DFT results

Compound & Case & Method & Remark & Result \\
\hline
amorphous oxide of Ga and Zn in the atomic ratio 1:1 & Ga atom (bonded to 4 O at 1.79 to 1.93 Å), pristine, quenched model 4 & HSE06 on r2SCAN geometries & such values missed their lab check; a learned potential made the glass & nuclear quadrupole coupling constant C_Q of ⁷¹Ga -26.7 MHz \\
amorphous In-Ga-Zn oxide (In:Ga:Zn = 1:4:1) & Ga atom (bonded to 5 O; 3.78 Å from the defect) at an O vacancy (charge +2; the missing O was bonded to 1 In, 1 Ga and 1 Zn; nearest metals Zn at 2.2 Å, In at 2.4 Å, Ga at 2.7 Å, Ga at 3.2 Å and Ga at 3.8 Å) & r2SCAN & such values missed their lab check; a learned potential made the glass; the sign means little, as η is near 1 & nuclear quadrupole coupling constant C_Q of ⁷¹Ga 10.9 MHz; asymmetry parameter of the nuclear quadrupole interaction 0.94 \\